Simulation summary

[DFT (r2SCAN)] orthorhombic Zr2RuRh in Amm2: formation energy = -0.75 eV/atom
[r2SCAN+rVV10] hexagonal Zr3FeAl3Si2 in P-62m: formation energy = -0.65 eV/atom
[PBEsol+D3] tetragonal Cs2SnCl3Br in I4mm (remark: doubtful: it includes the strain energy of another functional's geometry): formation energy = -1.91 eV/atom
[DFT (r2SCAN)] tetragonal nickel(II) telluride (NiTe) in I4/m: formation energy = -0.18 eV/atom; vs experiment: NiTe (NiAs type, P63/mmc): formation enthalpy = -8.52 kcal/mol (298 K)
[PET-OMAD-S (machine-learned potential)] CaZrIr2 in P4/mmm: formation energy = -0.61 eV/atom
[MACE-MPA-0 (machine-learned potential)] monoclinic LaAl3O6 in C2/c: formation energy = -3.25 eV/atom
[SevenNet-l3i5 (machine-learned potential)] orthorhombic YZr5In6 in Immm: formation energy = -0.35 eV/atom
[DFT (LDA)] monoclinic La4Co2Sn5 in C2/m (remark: doubtful: it includes the strain energy of another functional's geometry): formation energy = -0.65 eV/atom
[DFT (PBEsol)] orthorhombic LaPSe in Pnma: formation energy = -1.53 eV/atom
[DFT (PBEsol)] Pb8Mg2TeS5Se4 in Amm2: formation energy = -0.61 eV/atom
[vdW-DF-cx] tetragonal Hf2FePtSb2 in I-42d (remark: doubtful: it includes the strain energy of another functional's geometry): formation energy = -0.68 eV/atom
[vdW-DF-cx] monoclinic ScAg3AsPO8 in Cm: formation energy = -1.66 eV/atom
[vdW-DF3-opt2] CsRbK2Na4Se4 in I4mm: formation energy = -1.14 eV/atom
[PBEsol+D3(BJ)] orthorhombic Rb3Na6Sb2AsO12 in I222 (remark: doubtful: it includes the strain energy of another functional's geometry): formation energy = -1.70 eV/atom
[hybrid DFT (HSE06)] Ag2GeTe3 in Cc: formation energy = -0.15 eV/atom
[hybrid DFT (HSE06)] monoclinic AgMnBr3 in C2/m: formation energy = -1.03 eV/atom
[AM05] tetragonal MnNbO4 in I-4m2 (remark: doubtful: it includes the strain energy of another functional's geometry): formation energy = -2.19 eV/atom
[PET-OMat-S (machine-learned potential)] LaPdGa4 in Cmcm: formation energy = -0.62 eV/atom
[hybrid DFT (HSE06)] cubic MgAg2Cu in Fm-3m (remark: doubtful: it includes the strain energy of another functional's geometry): formation energy = -0.08 eV/atom
[SOGGA11] Al3B4N6As in R3m (remark: doubtful: it includes the strain energy of another functional's geometry): formation energy = -0.66 eV/atom
[PBEsol+D3(BJ)] Ba2SnGe in Amm2 (remark: doubtful: it includes the strain energy of another functional's geometry): formation energy = -0.71 eV/atom
[DFT (r2SCAN)] tetragonal CuCdHgAlS4 in I-4: formation energy = -0.74 eV/atom
[TPSS] tetragonal Ba4Sr2AlGaO2 in I4/mmm (remark: doubtful: it includes the strain energy of another functional's geometry): formation energy = -1.17 eV/atom
[WC] orthorhombic LiSrP in Pnma: formation energy = -1.02 eV/atom
[r2SCAN+D3(BJ)] orthorhombic BaLaNO in Pca21 (remark: doubtful: it relaxed to a cell whose proportions differ from the given one's by over 8%): formation energy = -2.13 eV/atom
[HSE06+D3(BJ)] monoclinic ZrTi2Se6 in C2/m, isolated sheet, 1 monolayer (remark: doubtful: it includes the strain energy of another functional's geometry): formation energy = -1.18 eV/atom
[DFT (r2SCAN)] CsClF2 in C2/m: formation energy = -1.83 eV/atom
[PET-OMat-S (machine-learned potential)] tetragonal Mg3IrAu2 in P4/mmm: formation energy = -0.52 eV/atom
[PET-OMAD-S (machine-learned potential)] Zr6CN5 in C2/m: formation energy = -1.83 eV/atom
[SCAN+rVV10] rhombohedral SrLaAsS in R3m (remark: doubtful: it includes the strain energy of another functional's geometry): formation energy = -2.07 eV/atom
[PET-OMat-S (machine-learned potential)] tetragonal Au4Cu4In in I4/m (remark: doubtful: it relaxed to a cell whose proportions differ from the given one's by over 8%): formation energy = -0.04 eV/atom
[MS-B86bl] triclinic CaAsSe3 in P1 (remark: doubtful: it includes the strain energy of another functional's geometry): formation energy = -0.77 eV/atom